1. alpha-Al2O3, V_Al center, charge 0, spin 3/2, about C3 symmetry, nucleus: Al with 6 O at 1.85 to 1.97 Å, 4.0 Å from the atom with the most spin, mean of 3 alike: r2SCAN on HSE06 geometries (remark: the ground state is unsure) quadrupole coupling eQVzz/h of ²⁷Al 2.54 MHz, net spin on the atom (in its Voronoi cell) 0.006 electrons
2. wurtzite AlN [P6_3mc], C_N-V_N, charge -1, spin 1/2, about Cs symmetry, nucleus: Al with 4 N at 1.87 to 1.89 Å, 5.95 Å from the atom with the most spin: HSE quadrupole coupling eQVzz/h of ²⁷Al 1.13 MHz, field-gradient asymmetry η 0.24, net spin on the atom (in its Voronoi cell) 0.009 electrons, net s spin on the atom (in its PAW sphere) 0.002 electrons, net p spin on the atom (in its PAW sphere) 0.004 electrons, net d spin on the atom (in its PAW sphere) 0.001 electrons